When an O atom (neighbours In at 2.15 Å (which has 6 O), In at 2.22 Å (6 O), Zn at 2.26 Å (3 O), In at 2.45 Å (5 O), In at 2.46 Å (6 O); 2.69 Å from the defect) at an O vacancy holding one H (charge 0; as H on metal; the missing O was bonded to 1 In and 2 Zn; nearest metals Zn at 1.3 Å, Zn at 2.1 Å, In at 2.1 Å, Ga at 3.1 Å and Zn at 3.7 Å) in amorphous InGaZnO4 of low density (5.53 g/cm³) is calculated with HSE06 on r2SCAN geometries (remark: not checked against measurements; a learned potential made the glass; it may ionize in a larger cell; this form is never the stable one in HSE06), the ¹⁷O a_iso is -155 MHz, the smallest-magnitude principal value of the ¹⁷O hyperfine tensor is -137 MHz, the intermediate-magnitude principal value of the ¹⁷O hyperfine tensor is -138 MHz and the largest-magnitude principal value of the ¹⁷O hyperfine tensor is -190 MHz.